DFT results

r²SCAN+rVV10 run on bare monoclinic ZrO2(-111), surface O atom (bonded to 2 Zr, and to In of the adsorbate; level with the adsorbate-free surface's top heavy atom) beside intact adsorbed InMe3, coverage 0.75 per nm² finished: d_min(O–Zr) = 2.02 Å, d_max(O–Zr) = 2.07 Å, d(O–In_ads) = 2.18 Å